Nb$_{2}$As$_{3}$P in C2/m; r2SCAN (remark: doubtful: it includes the strain energy of another functional's geometry); ΔH$_{f}$: -0.65 eV per atom
HfZrBr7Cl in P1; optB88-vdW; ΔH$_{f}$: -1.84 eV per atom
Ga$_{4}$In$_{2}$Se$_{3}$S$_{3}$ in Cm, 2D form, 1L; r²SCAN+D3(BJ); ΔH$_{f}$: -0.67 eV per atom
Sb4AsPS4 in Cm; PET-MAD-S 1.6 (machine-learned potential); ΔH$_{f}$: -0.21 eV per atom